Calculated properties

La₆IrSn₂ (P-62m, No. 189) was studied in vdW-DF-cx, where its density of states within about 0.2 eV of the Fermi level equals 1.378 states/eV per atom.
A (110)-oriented surface of chalcopyrite CdSnSb₂ (18.4-Å-thick slab) was studied in LDA, where its ionization potential equals 4.61 eV.
Neutral antisite Sn on the Ga sublattice (SnGa) in Ca₃PtGa₃Sn₂ (P31m, No. 157) (27-site supercell) was studied in PBEsol, where its density of states within about 0.4 eV of the Fermi level equals 0.300 states/eV per atom.
Within SOGGA, PdCu₂Si (Fmmm, No. 69) is found to have a calculated band gap of 0.00 eV.
A (101)-oriented surface of Y₃Ru₂Ni (P4/mmm, No. 123) (9.6-Å-thick slab) was studied in vdW-DF2, where its density of states within about 0.2 eV of the Fermi level equals 0.661 states/eV per atom.
Within optB86b-vdW, a Pb dopant on a Cu site (PbCu) in K₂CuNbS₄ (Fddd, No. 70) (site fraction 1/4) (remark: doubtful: it includes the strain energy of another functional's geometry) is found to have a substitution energy of 1.88 eV.
TiNiCo₆ (Fm-3m, No. 225) was studied in r2SCAN (remark: doubtful), where its density of states within about 0.4 eV of the Fermi level equals 0.870 states/eV per atom, its spin polarisation near the Fermi level equals -71.85 %, its largest spin moment on one atom equals 1.644 μB and its energy of mixing from TiCo3 and NiCo3 in the Pm-3m structure equals 60.03 meV/atom.
Within r2SCAN, the (100) surface of ScAlGe (C2/m) (12.3 Å film) is found to have a calculated band gap of 0.00 eV.